hybrid DFT (HSE06) run on GaRh3S6 (P21) finished: magnetic moment = 0.00 Bohr magnetons per atom
DFT (PBEsol) run on La4CON2 (I4/mmm) finished: incompressibility = 94 GPa
HSE06, on the structure from HSEsol run on SnTiCd2O6 (P2_1/c) finished: high-frequency dielectric constant (HSE06) = 4.80
optB86b-vdW run on Na8CsBr (P4mm) finished: average volume per atom = 38.1 Å³ per atom
DFT (r2SCAN) run on AgLaCaSe2S (Pnma) finished: calculated E_gap = 1.68 eV
DFT (r2SCAN) run on Ag3Au3Ge4Si6P12 (R3m) finished: magnetic moment = 0.00 Bohr magnetons per atom
DFT (PBEsol) run on ReTiC2 (P6_3/mmc) finished: magnetic moment = 0.00 Bohr magnetons per atom
r²SCAN+rVV10 run on InSbTe (001) surface (Pnma) finished: surface formation energy = 0.42 J/m²
DFT (r2SCAN) run on YTb3N2 (P6_3/mmc) finished: crystallographic density Dx = 7.80 g/cm³, formation energy ΔEcp relative to the most competing phases = 39 meV atom⁻¹, DOS at the Fermi level = 0.34 per eV per atom
DFT (r2SCAN) run on osmium ditelluride (Pnma) finished: crystallographic density Dx = 10.42 g/cm³, formation energy ΔEcp relative to the most competing phases = 63 meV atom⁻¹, E_coh per atom = 4.30 eV/atom
r²SCAN+rVV10 run on K2TlAsTe3 (P213), (210) surface finished: surface formation energy = 0.31 J/m²
DFT (r2SCAN) run on Be2AcLaO5 (11-1) surface (Cc) finished: surface formation energy = 1.14 J/m²
DFT (r2SCAN) run on AlGaBe6Ag2O10 (Pm) finished: magnetic moment = 0.00 Bohr magnetons per atom
DFT (r2SCAN) run on MgHf2Os (Fm-3m) finished: average volume per atom = 18.5 Å³ per atom
r²SCAN+rVV10 run on SnTiRu2 (P6_3/mmc) (remark: without scattering by electrons; metallic, and in good metals electrons carry most of the heat; the lattice part leaves out scattering by electrons, so may be too high) finished: κL along a at 300 K (BTE, r2SCAN) = 4.23 W/m·K, component of the lattice thermal conductivity tensor along b at 300 K (DFT-r2SCAN, BTE) = 4.23 W/m·K, lattice thermal conductivity along the c axis at 300 K (BTE, r2SCAN) = 3.58 W/m·K, average lattice thermal conductivity κL at 300 K without isotope scattering (Boltzmann transport equation, r2SCAN) = 4.06 W/m·K, highest principal lattice thermal conductivity (LTC) at 300 K from an r2SCAN phonon BTE calculation = 4.23 W/m·K
DFT (r2SCAN) run on MgO2 (Pbca), temperature: 300 finished: highest principal lattice thermal conductivity (LTC) at 300 K from an r2SCAN phonon BTE calculation = 32.57 W/m·K, average lattice thermal conductivity κL at 300 K without isotope scattering (Boltzmann transport equation, r2SCAN) = 33.33 W/m·K, four-phonon contribution to the total scattering rate of heat-carrying phonons at 300 K (BTE, r2SCAN) = 5.8 %, phonon mean free path at which the normalized cumulative κL reaches 0.5 (BTE with r2SCAN, T = 300 K) = 50.6 nm, κL along a at 300 K (BTE, r2SCAN) = 32.57 W/m·K, component of the lattice thermal conductivity tensor along b at 300 K (DFT-r2SCAN, BTE) = 31.17 W/m·K